DFT results

Crystal; Theory; Remark; 200 °C forward rate constant per site at unit coverages, log10(k/s⁻¹); 300 °C forward rate constant per site at unit coverages, log10(k/s⁻¹); 400 °C forward rate constant per site at unit coverages, log10(k/s⁻¹); log10 of the reverse rate coefficient in s⁻¹ per surface site at 300 °C, for unit coverages of the reacting species
CH2CHCO* + O* -> CHCHCO* + OH* on Ru (0001); harmonic transition-state theory on rev-vdW-DF2; this method missed its lab check on barriers; -1.5; 1.1; 2.9; 3.7
MoO(OH)Cl2* + H* -> MoOCl2* + H2O* on Mo (110); harmonic transition-state theory on RPBE//rev-vdW-DF2; "the saddle is only one stage's, and another may be higher; DFT didn't follow the whole path; further bonds break past the saddle"; -0.1; 2.3; 4.0; 7.8